First-principles data

* monoclinic C4H2Cl2N4O2 (space group C2/c, No. 15): r2SCAN+rVV10 nearest neighbours (H–N) 1.01 Å, nearest neighbours (O–N) 1.23 Å, nearest neighbours (C–N) 1.30 Å, nearest neighbours (C–C) 1.40 Å, nearest neighbours (C–Cl) 1.71 Å
* tetragonal Sn2GaY (space group I4/mmm, No. 139): DFT (r2SCAN) nearest neighbours (Sn–Sn) 3.11 Å, nearest neighbours (Y–Ga) 3.11 Å
* monoclinic Mn16SiC4 (space group C2/m, No. 12): DFT (r2SCAN) nearest neighbours (Mn–C) 1.94 Å, nearest neighbours (Mn–Mn) 2.42 Å, nearest neighbours (Mn–Si) 2.50 Å
* monoclinic C6H4BrNO (space group P21/c, No. 14): r2SCAN+rVV10 nearest neighbours (C–H) 1.08 Å, nearest neighbours (C–O) 1.21 Å, nearest neighbours (C–N) 1.31 Å, nearest neighbours (C–Br) 1.92 Å
* tetragonal Pd3MgSc4 (space group P4/mmm, No. 123): DFT (r2SCAN) nearest neighbours (Sc–Pd) 2.86 Å, nearest neighbours (Sc–Mg) 2.94 Å
* SrZn2GaSi (space group I4mm): DFT (r2SCAN) nearest neighbours (Ga–Si) 2.49 Å, nearest neighbours (Zn–Si) 2.56 Å, nearest neighbours (Sr–Si) 3.26 Å
* orthorhombic MgTe2F10 (space group Ibam, No. 72): r2SCAN+rVV10 nearest neighbours (Te–F) 1.89 Å, nearest neighbours (Mg–F) 1.90 Å
* orthorhombic InHg2RbS4 (space group I222, No. 23): r2SCAN+rVV10 nearest neighbours (Hg–S) 2.36 Å, nearest neighbours (In–S) 2.48 Å, nearest neighbours (Rb–S) 3.44 Å
* trigonal Bi2K3Rb3 (space group P3m1, No. 156): r2SCAN+rVV10 nearest neighbours (K–Bi) 3.57 Å, nearest neighbours (Rb–K) 3.65 Å, nearest neighbours (Rb–Bi) 3.66 Å
* RbPbSmBr6 (space group P-31c): r2SCAN+rVV10 nearest neighbours (Sm–Br) 2.86 Å, nearest neighbours (Pb–Br) 3.02 Å, nearest neighbours (Rb–Br) 3.38 Å
* rhombohedral MnAg2Cs2Br6 (space group R-3m, No. 166): r2SCAN+U+rVV10 nearest neighbours (Ag–Br) 2.57 Å, nearest neighbours (Mn–Br) 2.68 Å, nearest neighbours (Cs–Ag) 3.63 Å
* tetragonal GaRhV2 (space group I4/mmm, No. 139): DFT (r2SCAN) nearest neighbours (Rh–Ga) 2.56 Å, nearest neighbours (V–V) 2.56 Å
* tetragonal ZnPt4Mg2Si3 (space group P-4m2, No. 115): DFT (r2SCAN) nearest neighbours (Pt–Si) 2.30 Å, nearest neighbours (Pt–Zn) 2.54 Å, nearest neighbours (Mg–Pt) 2.89 Å
* monoclinic C15H18F2O4 (space group P21, No. 4): r2SCAN+rVV10 nearest neighbours (H–O) 0.98 Å, nearest neighbours (C–H) 1.08 Å, nearest neighbours (C–F) 1.37 Å, nearest neighbours (C–C) 1.39 Å, nearest neighbours (C–O) 1.39 Å
* orthorhombic RhNbB3 (space group Cmcm, No. 63): DFT (r2SCAN) nearest neighbours (B–B) 1.81 Å, nearest neighbours (Rh–B) 2.19 Å, nearest neighbours (Nb–B) 2.44 Å
* cubic Na4HF3 (space group Pm-3m, No. 221): DFT (r2SCAN) nearest neighbours (Na–F) 2.32 Å, nearest neighbours (Na–H) 2.32 Å
* TiMnRhPt (space group F-43m): DFT (r2SCAN) nearest neighbours (Mn–Rh) 2.68 Å, nearest neighbours (Ti–Pt) 2.68 Å, nearest neighbours (Ti–Rh) 2.68 Å
* tetragonal AlCuTi2 (space group P4/mmm, No. 123): DFT (r2SCAN) nearest neighbours (Cu–Al) 2.74 Å, nearest neighbours (Ti–Ti) 2.74 Å
* hexagonal Zn6La2Ge3 (space group P-62m, No. 189): DFT (r2SCAN) nearest neighbours (Zn–Zn) 2.49 Å, nearest neighbours (Zn–Ge) 2.53 Å, nearest neighbours (La–Ge) 3.17 Å
* tetragonal ZnMg2AsN (space group P4/mmm, No. 123): DFT (r2SCAN) nearest neighbours (Zn–N) 2.00 Å, nearest neighbours (Mg–N) 2.13 Å, nearest neighbours (Mg–As) 2.92 Å
* Hf4AuGeC2 (space group P-6m2): DFT (r2SCAN) nearest neighbours (Hf–C) 2.27 Å, nearest neighbours (Hf–Ge) 2.85 Å, nearest neighbours (Hf–Au) 2.93 Å
* monoclinic VNbO4 (space group C2, No. 5): r2SCAN+U nearest neighbours (Nb–O) 1.93 Å, nearest neighbours (V–O) 1.97 Å
* triclinic SnCdGe2Cl8 (space group P-1, No. 2): r2SCAN+rVV10 nearest neighbours (Ge–Cl) 2.36 Å, nearest neighbours (Cd–Cl) 2.56 Å, nearest neighbours (Sn–Cl) 2.82 Å
* monoclinic TaCoRbS3 (space group P21/m, No. 11): DFT (r2SCAN) nearest neighbours (Co–S) 2.24 Å, nearest neighbours (Ta–S) 2.39 Å, nearest neighbours (Rb–S) 3.25 Å
* cubic Mg3Y3C (space group Fd-3m, No. 227): DFT (r2SCAN) nearest neighbours (Y–C) 2.57 Å, nearest neighbours (Mg–Mg) 2.95 Å
* orthorhombic CuPd6Ti2 (space group Fmmm, No. 69): DFT (r2SCAN) nearest neighbours (Ti–Pd) 2.52 Å, nearest neighbours (Pd–Cu) 2.62 Å
* C5H9N9 (space group P21/m): r2SCAN+rVV10 nearest neighbours (C–H) 1.09 Å, nearest neighbours (N–N) 1.31 Å, nearest neighbours (C–N) 1.33 Å
* tetragonal Ga2AgPt9 (space group P4/mmm, No. 123): DFT (r2SCAN) nearest neighbours (Pt–Ga) 2.71 Å, nearest neighbours (Pt–Pt) 2.75 Å, nearest neighbours (Pt–Ag) 2.78 Å
* rhombohedral EuAgK2Cl6 (space group R-3m, No. 166): r2SCAN+rVV10 nearest neighbours (Ag–Cl) 2.63 Å, nearest neighbours (Eu–Cl) 2.68 Å, nearest neighbours (K–Cl) 3.39 Å
* CaBe(PO4)F (space group P21/c): DFT (r2SCAN) nearest neighbours (P–O) 1.52 Å, nearest neighbours (Be–F) 1.56 Å, nearest neighbours (Ca–O) 2.34 Å
* AgZnAl2 (space group P4mm): DFT (r2SCAN) nearest neighbours (Zn–Al) 2.77 Å, nearest neighbours (Ag–Ag) 2.82 Å, nearest neighbours (Al–Al) 2.82 Å
* triclinic TiOSCl6 (space group P-1, No. 2): r2SCAN+U+rVV10 nearest neighbours (O–S) 1.47 Å, nearest neighbours (S–Cl) 2.05 Å, nearest neighbours (Ti–Cl) 2.20 Å